DFT results

When 15R-ZnS (space group R3m) is calculated with rVV10, the ΔE relative to P3m1 is 0.93 meV per atom.